Computed values

[optB88-vdW//rev-vdW-DF2] HCOOH* → HCO* + OH* on Ru(101̄1) (remark: the same calculation in rev-vdW-DF2 missed its lab check): activation barrier from the adsorbed reactant = 0.21 eV, energy of the transition state relative to the gas-phase reactant = -0.86 eV
[rev-vdW-DF2] reaction MoCp(CO)2(NO)* → MoCp(CO)(NO)* + CO* on Mo(110) precovered with 1.7 (Cp) per nm², 1.75 nm² of surface per periodic cell (remark: this method missed its lab check on clean surfaces' barriers; an adsorbed state may be short-lived; it may split as it lands): activation barrier from the adsorbed reactant = 0.49 eV